DFT results

| Compound | Space group | Case | Method | Result |
|---|---|---|---|---|
| orthorhombic AlCa2LiSi2 | Pmc21, orthorhombic | - | r2SCAN | mean atomic volume 20.8 Å³ per atom |
| monoclinic UB | C2/m, monoclinic | - | PBE | total magnetic moment per atom 0.00 μB per atom |
| Rb2Pt3Se4 | Fmmm | element: Rb | a learned potential, harmonic, on a structure that the potential relaxed and DFT didn't | minimum optical mode frequency at Γ from a machine-learning force field (MLFF, imaginary modes negative) 56 1/cm; highest Γ-point phonon frequency without LO-TO splitting (machine-learning potential) 243 1/cm; lowest phonon frequency at cell-doubling wavevectors from a machine-learning potential (negative if imaginary) 13 1/cm; largest imaginary phonon frequency from a machine-learning potential (given as negative, 0 if none) 0 1/cm; upper limit of the phonon spectrum predicted by an ML potential 243 1/cm; average phonon frequency from a machine-learning interatomic potential 129 1/cm |
| tetragonal Ni2LuB2C | I4/mmm, tetragonal | - | r2SCAN | formation enthalpy -0.55 eV per atom |